formula, symmetry, case, functional, computed bandgap [eV]
SrAg2Pb2, P4/nmm, on the lattice of SrAg2Sn2, HSEsol, 0.00
HfPtSe4, "P1, no. 1", -, HSE06+D3(BJ), 1.00